Simulation summary

With GGA-PBEsol, we obtain for NiPtCo3Fe5 (space group P4mm, No. 99) (remark: doubtful) an E_form of -0.02 eV per atom. With GGA-PBEsol, we obtain for Ag2Se3 (space group Immm, No. 71) an E_form of 0.09 eV per atom.